| Crystal | Symmetry | System | Theory | Result |
|---|---|---|---|---|
| Cs2MgH4 | I4/mmm | -1.2% biaxial strain in the (100) plane | PBEsol+D3 | total energy per atom referenced to zero strain 0.734 meV per atom; mean biaxial stress (tension positive) -0.584 GPa |
| ZnMgSe2 | P-4m2 | biaxial ε∥ = +1.5%, (001) plane | WC | total energy per atom referenced to zero strain 1.874 meV per atom; mean biaxial stress (tension positive) 0.789 GPa |
| RuIn3 | P42/mnm | +1% biaxial strain in the (110) plane | r2SCAN | total energy per atom referenced to zero strain 2.438 meV per atom; mean biaxial stress (tension positive) 1.712 GPa |
| Ge3Se4O2 | P1 | biaxial ε∥ = +1.2%, (010) plane | PBEsol | total energy per atom referenced to zero strain 1.343 meV per atom; mean biaxial stress (tension positive) 0.788 GPa |
| K3GeSe3 | C2/m | -3.6% biaxial (010) strain at constant perpendicular cell length | PET-MAD-S 1.6+D3(BJ) (machine-learned potential) | total energy per atom referenced to zero strain 15.47 meV per atom; mean biaxial stress (tension positive) -2.448 GPa |
| antiperovskite Sr3NSb | Pm-3m | biaxial ε∥ = -1%, (001) plane | AM05 | total energy per atom referenced to zero strain 2.197 meV per atom; mean biaxial stress (tension positive) -1.258 GPa |
| Al2PAs | R3m | biaxial ε∥ = +1.5%, (0001) plane | LDA | total energy per atom referenced to zero strain 5.162 meV per atom; mean biaxial stress (tension positive) 2.518 GPa |
| TiHf4S6Se4 | P3m1 | ε_[1-100] = -1%, uniaxial | r2SCAN+D3(BJ) | total energy per atom referenced to zero strain 0.958 meV per atom; uniaxial stress (tension positive) -1.345 GPa |